Computed values

Compound & Symmetry & Theory & Mean atomic volume [Å³/atom] \\
\hline
NaCu$_3$ZrTeSeS$_2$ & Cm & HSE06 hybrid DFT & 23.1 \\
SnGeSi & Imma & r2SCAN meta-GGA & 25.6 \\
Rh2PdZn3 & P4/mmm & r2SCAN meta-GGA & 13.5 \\
Al$_{2}$Sc$_{6}$N & Fm-3m & r2SCAN meta-GGA & 19.4 \\
NiMgP & P4/nmm & r2SCAN+rVV10 & 13.9 \\
BiSr$_{4}$SbBr$_{2}$ & P2$_{1}$/m & DFT (PBEsol) & 35.9 \\
Ir$_{2}$CoFe$_{13}$ & P4/mmm & DFT (PBEsol) & 11.6 \\
SnZnCu$_{2}$S$_{2}$Te$_{2}$ & Fmm2 & r2SCAN meta-GGA & 24.0 \\
Pt$_{2}$Se$_{3}$S & C2/m & r2SCAN+D3(BJ) & 20.5 \\
Hg$_{2}$TeS & P1 & DFT (PBEsol) & 26.8 \\
PdPtMgGe & F-43m & r2SCAN meta-GGA & 15.3 \\
CuLiY$_{2}$Ba$_{2}$Se$_{6}$ & Pm & HSE06 hybrid DFT & 27.3 \\